Calculations on trigonal ordered Cd$_{0.25}$Zn$_{0.75}$S$_{0.5}$Se$_{0.5}$ (No. 156) (+1.2% [1$\bar{1}$00] uniaxial strain) with Stillinger-Weber (force field) yield a total energy per atom referenced to zero strain of 0.882 meV per atom and a uniaxial stress (+ tensile, − compressive) of 1.058 GPa.
Calculations on hexagonal SrAuAs (No. 194) ((10$\bar{1}$0) plane strained biaxially by +3%) with RPBE yield a total energy per atom referenced to zero strain of 12.56 meV per atom and an average of the two in-plane principal stresses (tension taken as positive) of 2.451 GPa.
With PBE, we obtain for monoclinic ordered CsSn$_{2}$Cl$_{2.5}$Br$_{2.5}$ (No. 8) (-2.4% [100] uniaxial strain) a total energy per atom referenced to zero strain of 1.085 meV per atom and a uniaxial stress (+ tensile, − compressive) of -0.308 GPa.
Calculations on cubic ZnTe (No. 216) (+1.5% [110] uniaxial strain) with PBE+D3(BJ) yield a total energy per atom referenced to zero strain of 0.966 meV per atom and a uniaxial stress (+ tensile, − compressive) of 0.905 GPa.
With MACE-MPA-0 (machine-learned potential), we obtain for Na2BiSbO6 (R3) (+2% biaxial strain in the (0001) plane) a total energy per atom referenced to zero strain of 7.893 meV per atom and an average of the two in-plane principal stresses (tension taken as positive) of 4.317 GPa.
Calculations on tetragonal ordered MgS$_{0.5}$Se$_{0.5}$ (No. 115) ((001) plane strained biaxially by -2%) with r²SCAN+rVV10 yield a total energy per atom referenced to zero strain of 3.210 meV per atom and an average of the two in-plane principal stresses (tension taken as positive) of -1.098 GPa.
Calculations on orthorhombic ordered PbZr$_{0.5}$Ti$_{0.5}$O$_{3}$ (No. 25) ((010) plane strained biaxially by -1%) with PBE yield a total energy per atom referenced to zero strain of 1.477 meV per atom and an average of the two in-plane principal stresses (tension taken as positive) of -1.489 GPa.
With PET-MAD-S 1.6 (machine-learned potential), we obtain for SnSiGe2 (R3m) (+2.4% uniaxial strain along [0001]) a total energy per atom referenced to zero strain of 4.983 meV per atom and a uniaxial stress (+ tensile, − compressive) of 2.608 GPa.
Calculations on cubic CsCdCl3 (Pm-3m) (+1% biaxial strain in the (001) plane) with PET-OMAD-S+D3(BJ) (machine-learned potential) yield a total energy per atom referenced to zero strain of 1.372 meV per atom and an average of the two in-plane principal stresses (tension taken as positive) of 0.788 GPa.
Calculations on hexagonal ordered Ge$_{1.5}$Si$_{1.5}$N$_{4}$ (No. 174) ((0001) plane strained biaxially by +3%) with PET-OMAD-S (machine-learned potential) yield a total energy per atom referenced to zero strain of 27.86 meV per atom and an average of the two in-plane principal stresses (tension taken as positive) of 12.65 GPa.
With PBEsol, we obtain for SrBiO2I (Cmcm) (-1% biaxial strain in the (010) plane) a total energy per atom referenced to zero strain of 1.781 meV per atom and an average of the two in-plane principal stresses (tension taken as positive) of -1.189 GPa.
With SCAN, we obtain for a two-dimensional crystal of SnSSe (ε$_{biax}$ = +1% in plane) a total energy per atom referenced to zero strain of 2.009 meV per atom and a mean in-plane 2D stress (positive = tensile) of 0.870 N/m.
Calculations on Ga4P2AsSb (Pmm2) (-1% biaxial strain in the (100) plane) with PBE yield a total energy per atom referenced to zero strain of 2.300 meV per atom and an average of the two in-plane principal stresses (tension taken as positive) of -1.448 GPa.
With PBEsol, we obtain for BaZrPI (R3m) (-1.6% biaxial strain in the (10-10) plane) a total energy per atom referenced to zero strain of 3.182 meV per atom and an average of the two in-plane principal stresses (tension taken as positive) of -1.155 GPa.
With PBEsol, we obtain for orthorhombic InGa$_{2}$As$_{2}$Sb (No. 44) ((001) plane strained biaxially by -1%) a total energy per atom referenced to zero strain of 1.472 meV per atom and an average of the two in-plane principal stresses (tension taken as positive) of -0.908 GPa.
Calculations on zinc-blende ZnS (F-43m) (-2% uniaxial strain along [111]) with PBEsol yield a total energy per atom referenced to zero strain of 3.073 meV per atom and a uniaxial stress (+ tensile, − compressive) of -2.417 GPa.